Simulation summary

Formula, Symmetry, Case, Functional, Remark, E_surf [J/m^2]
orthorhombic FeCo3Pd3 intermetallic, Imm2, "(100) surface, 5.3 Å thick layer", HSE06 hybrid DFT, doubtful: it includes the strain energy of another functional's geometry, 1.70
tetragonal YFe2GeP (100) surface, I4mm, 3.9 Å thick layer, PBEsol+SOC, -, 2.05
Sr2ScO3F, P4/nmm, "(100) surface, 10.1 Å film", r2SCAN+D3(BJ)-ATM, doubtful: it includes the strain energy of another functional's geometry, 1.00
trigonal Ga3N2P (11-20) surface, P3m1, 10.2 Å thick layer, GGA-PBEsol, -, 0.67
orthorhombic Ti5VGa6 intermetallic, Immm, "(001) surface, 5.8 Å thick layer", HSE06 hybrid DFT, doubtful: it includes the strain energy of another functional's geometry, 1.66
TaNiSi, P-62m, "(10-10) surface, 21.2 Å film", BEEF-vdW, doubtful: it includes the strain energy of another functional's geometry, 2.83
hexagonal gold antimonide (Au2Sb), P63/mmc, "(11-20) surface, 10.4 Å thick layer", GGA-PBEsol, -, 0.90
cubic gold bismuth arsenide (AuBiAs), P213, "(001) surface, 9.8 Å thick layer", r2SCAN meta-GGA, -, 0.39
tetragonal RuPt5 intermetallic, P4/mmm, "(101) surface, 8.0 Å thick layer", LDA (VWN), doubtful: it includes the strain energy of another functional's geometry, 2.55
CaIr4Si2, P42/mnm, "(001) surface, 5.7 Å film", PET-OMat-S (machine-learned potential), -, 1.94
tetragonal barium magnesium platinum germanide (BaMgPtGe2), I-4m2, "(100) surface, 6.6 Å thick layer", r2SCAN+SOC, doubtful: it includes the strain energy of another functional's geometry, 0.91
C54 TiGe2, Fddd, "(010) surface, 10.7 Å film", r2SCAN meta-GGA, -, 1.32
NbNi2, I4/mmm, "(001) surface, 11.7 Å film", r2SCAN+rVV10, doubtful: it includes the strain energy of another functional's geometry, 2.88
tetragonal lanthanum manganese ruthenium phosphide (LaMnRuP2), I-4m2, "(100) surface, 8.0 Å thick layer", HSE06 hybrid DFT, doubtful: it includes the strain energy of another functional's geometry, 0.70
tetragonal TiW4 intermetallic, I4/m, "(110) surface, 10.0 Å thick layer", EAM (force field), -, 3.17
tetragonal strontium palladium silicide (SrPdSi3), I4mm, "(100) surface, 8.5 Å thick layer", optPBE-vdW, doubtful: it includes the strain energy of another functional's geometry, 0.89